Computed values

We ran revPBE+D3(BJ) on Ge3C (11-20) [P3m1, trigonal] (3.6 Å film) (remark: doubtful: it includes the strain energy of another functional's geometry) and found that its surface formation energy is 0.76 J/m^2.